monoclinic Cd6Te5Se [Cm] was studied in r2SCAN0, where its theoretical band gap equals 2.27 eV. Within WC, Y3AlO [Pm-3m] is found to have a theoretical band gap of 0.00 eV. tetragonal Mg2ScSn [P4/mmm] was studied in DFT-PBEsol, where its C13 equals 28.88 GPa, its C33 equals 108.5 GPa, its C44 equals 50.62 GPa, its Poisson's ratio (Hill) equals 0.202, its speed of sound (longitudinal, polycrystalline) equals 5.380 km/s and its polycrystalline transverse sound velocity equals 3.287 km/s. Within OFR2, hexagonal SrMg3Pd2 [P6/mmm] is found to have an average volume per atom of 21.4 Å³/atom. Within MS0, TlSbF6 [R-3m] is found to have an average volume per atom of 17.0 Å³/atom. Within DFT-r2SCAN, MnCo2Sn [Fm-3m] (-3% biaxial strain in the (001) plane) (remark: without LO-TO splitting) is found to have a highest phonon wavenumber at q = 0 (without LO–TO splitting) of 263 1/cm. Rb2KTlCl4 [P2/m] (on the lattice of Rb2KTlBr4) was studied in DFT-r2SCAN, where its lowest q = 0 optical phonon frequency ν_opt (minus sign if imaginary) equals 16.07 1/cm, its average high-frequency dielectric constant equals 2.420 and its directionally averaged long-wavelength refractive index equals 1.556. Within MGGAC, hexagonal CeSeH [P6_3/mmc] is found to have a density of states within about 0.2 eV of the Fermi energy of 1.757 states/eV per atom, a near-E_F spin polarization of 99.96 % and a largest on-site spin moment of 0.995 μB. Within rev-vdW-DF2, cubic Fe2Rh [Fd-3m] is found to have a total magnetic moment per atom of 1.43 Bohr magnetons per atom. tetragonal TiZr2Si2 [P4/mbm] was studied in DFT-r2SCAN, where its formation energy per atom equals -0.90 eV/atom. Within DFT-PBEsol, TaNbCSn [P-3m1] is found to have an average volume per atom of 15.5 Å³/atom. Within GFN1-xTB (tight binding), trigonal InGa5As6 [P31m] is found to have a bulk elastic modulus of 60 GPa.